Simulation summary

1. clean (111) surface of iridium, band of the antisymmetric deformation of CH3 bonded to C (4 modes per cell) at the reacting site after the step ZnEt* → Zn* + Et* (earlier: ZnEt2 dissociates at its bond to Et), 1.0 nm² surface cell: rev-vdW-DF2 (remark: not checked against measurements; the product may have lower forms) absolute IR intensity A per cell (E-field perpendicular to the surface) 2.7 km/mol
2. ZrO$_{2}$(-111) (monoclinic, hydroxylated, bridging OH at 4.5 nm⁻²), F atom (bonded to Xe, and to Zr of the surface) of intact adsorbed XeF2, surface coverage 0.75 nm⁻²: PBEsol ΔSCF on r2SCAN+rVV10 geometries (remark: not checked against measurements; at best metastable, as a reacted form is lower; less sure, as electrons probably drifted into a level that the hole pulls down) F 1s core-level shift (CLS) from the line of F bound to Xe in gas-phase XeF$_{2}$ -1.53 eV
3. (101)-oriented alpha-cristobalite SiO$_{2}$ with 4.9 Q3 Si-OH surface sites per nm², band of the O-H stretch of hydrogen-bonded OH bonded to Si (2 modes per cell) at the reacting site before the step O-Hf(C5H5)(OH)2* + H2O → O-Hf(OH)3* + CpH (earlier: HfCp(NMe2)3 binds at O-H and loses NMe2 as HNMe2, then H2O replaces the grafted group's NMe2 with OH, releasing HNMe2 (twice)), 1.6 nm² surface cell: PBEsol ⟨d⟩ of the stretching bonds 1.004 angstrom
4. Si2N2O [Cmc21], N on O's site next to N on O's site, charge +2, atom: Si with 4 N at 1.68 to 1.95 Å, 1.9 Å from the defect: HSE06 ΔSCF on r2SCAN geometries (remark: such values missed their lab check; the frozen core may make Si's shifts 10 to 20% too large) Si 2p BE shift vs. pristine crystal 1.65 eV
5. H/Si(110) at a coverage of one H on every top-layer Si atom, etch step F2(g) → F (on a further H) + F (on the site's own Si), with the surface's Si-Si (the named bond) and Si-H parted, which frees HF, with the surface's Si-Si formed (the first reaction of F2 near the Si-Si back bond of (*Si)(*SiH)2SiF), cell area 1.25 nm²: rev-vdW-DF2//r2SCAN+rVV10 (remark: not checked against measurements) energy change on forming the product from the separated reactants -5.89 eV
6. a-InZnO (In:Zn = 2:1), In atom (bonded to 6 O; 3.75 Å from the defect) at an O vacancy holding one H (charge +1; as H on metal; the missing O was bonded to 2 In and 1 Zn; nearest metals Zn at 1.8 Å, In at 2.1 Å, In at 2.6 Å, In at 3.7 Å and Zn at 3.8 Å): HSE06 on r2SCAN geometries (remark: such values missed their lab check, which had only other elements; a learned potential made the glass; includes a lasting rearrangement of the glass; the sign means little, as η is near 1) indium-115 quadrupolar coupling C_Q 323 MHz
7. the reaction SiHCl3* → SiHCl2* + Cl* on Si-terminated TaSi2(10-12) precovered with 7.9 CH3 per nm², 1.53 nm² cell: rev-vdW-DF2 (remark: this method missed its lab check on clean surfaces' barriers; the surface itself rearranges; the layer has a lower arrangement that the search missed; the barrier may be too high, as the path starts above the reactants' lowest state; the layer rearranges into a higher form than its reference, and a lower one may exist; the barrier may be too low, as DFT didn't follow the whole path) forward activation barrier from the adsorbed reactant 1.87 eV
8. a shorted capacitor of wurtzite AlN (0001) between Ru(0001) electrodes, 8 cation planes thick, hcp Ru strained to fit the film, abrupt single-domain model, with 2/3 N added for each outermost cation at its top interface, polarized away from the top interface, at the interface that the polarization points away from: r2SCAN+rVV10 (remark: not checked against measurements) film–electrode spacing, measured from the outermost cations to the first electrode plane 3.21 angstrom, interface-plane rumpling on the electrode side 0.05 angstrom, area-normalized Bader charge of the adjacent half-electrode 5.01 e/nm², mean N Bader charge (outermost N sites of the film) -1.34 e, z(outermost N) − z(outermost cations) in the film (z pointing outward) 1.99 angstrom
9. GeS$_{2}$ in the amorphous state, reaction Ge-S + H2 → Ge-H + H-S of one molecule with one Ge-S bond, one 2.26 Å bond taken as typical, in a 83° Ge–S–Ge linkage with 4 S on the attacked Ge and 2 Ge on the leaving-group S, once the product has formed: r2SCAN+rVV10 (remark: a learned potential made the glass) distance of the departing sulfur atom from the attacked germanium atom 3.56 angstrom, interatomic distance from the attacked Ge center to the attacking H of the reacting molecule 1.52 angstrom, distance between the attacking H of the molecule and the transferred H 2.14 angstrom, distance between the leaving-group sulfur and the transferring hydrogen 1.35 angstrom
10. the gas-phase dissociative electron attachment e⁻ + Hf(OMe)4(NMe3) → Hf(OMe)3(NMe3) + OCH3⁻: B2GP-PLYP-D3(BJ)//ωB97X-D3(BJ) (remark: not checked against measurements) reaction threshold energy from thermochemistry at 0 K 3.75 eV
11. bare GaN(10-10), ordered monolayer of C6H6O (R-OH → RO* + H*, R = phenyl, H* on a surface anion), 3.04 molecules per nm², 1 per cell: optB88-vdW on rev-vdW-DF2 geometries (remark: this kind of calculation missed its lab check; such changes were mostly too negative) ΔΦ (vacuum level shift, no band bending) -0.88 eV
12. gas-phase dissociative electron attachment e⁻ + LaCl2(OtBu) → LaCl2 + OtBu⁻: CCSD(T)//ωB97X-D3(BJ) (remark: not checked against measurements) reaction threshold energy from thermochemistry at 0 K 3.34 eV